[r²SCAN] hexagonal iron germanide (P6/mmm, no. 191), -3.6% [1-100] uniaxial strain: total magnetic moment per atom = 1.08 μB/atom; vs measured: unstrained FeGe (B20, P213): saturation moment per atom 0.5 μB (bulk, field-saturated helimagnet)
[PBEsol] sodium bismuth sulfide (R3m, no. 160) (remark: without LO-TO splitting): highest Γ-point phonon frequency = 256 1/cm
[PBEsol] ordered Cd₀.₅Hg₀.₅C₂N₂Se₁.₅S₀.₅ (P1, no. 1): cell volume per atom = 23.0 Å3/atom
[r²SCAN+D3(BJ)-ATM] CuGaC₄P₃N (R3m, no. 160): εs = 4.2
[SevenNet-l3i5 (machine-learned potential)] ordered PtSi₁.₂₅Ge₀.₇₅ (P-43m, no. 215): G_Hill = 13.43 GPa, VRH-averaged elastic modulus E = 39.07 GPa, max. Γ phonon freq. (computed cell) = 311.6 1/cm, alloy formation enthalpy from the Fm-3m parent compounds PtSi₂ and PtGe₂ = 15.53 meV/atom, isotropic Poisson ratio (VRH) = 0.455, longitudinal acoustic velocity (polycrystalline average) = 4.162 km s⁻¹
[HSE06] lithium thiogallate (I-42d, no. 122): formation enthalpy = -1.14 eV/atom
[r²SCAN] SnGeSSe (R3m): lattice parameter along the a axis = 3.981 Å, lattice parameter c = 21.55 Å, density ρ = 5.093 g/cm³, ⟨dNN⟩ = 2.675 Å, distance from germanium to the closest atom in its first coordination shell = 2.654 Å, maximum first-shell bond length around germanium = 3.077 Å
[MS0] YMnFeSi2 (I-4m2): total magnetic moment per atom = 0.55 μB/atom
[r²SCAN] AgZn₂AlSe₄ (I-42m, no. 121): long-wavelength index of refraction (isotropic average) = 2.519
[HSEsol] AgCu₈ (I4/mmm, no. 139), +1.6% equibiaxial strain in (001) (remark: doubtful): strain energy per atom = 1.829 meV/atom
[HSE06] RaBaSrSe₃ (C2/m, no. 12): average nearest-neighbor distance around Sr (CN = 6) = 3.226 Å, average nearest-neighbor distance around Ba (CN = 6) = 3.281 Å
[rVV10] ZrSn2S2Se4 (C2/m), at 2 GPa: cell volume per atom = 24.5 Å3/atom
[HSE06] ordered MgSi₀.₅Ge₀.₅Se₃ (R3, no. 146): formation enthalpy = -0.62 eV/atom
[HSE06] NiTeSe (Pmn2₁, no. 31): theoretical E_gap = 0.00 eV
[HSE06] Ga₅AlPSb₅ (P3m1, no. 156): theoretical E_gap = 0.00 eV
[HSEsol] CaNi₃B (P4mm, no. 99), lattice fixed to that of CaPt₃B: theoretical E_gap = 0.00 eV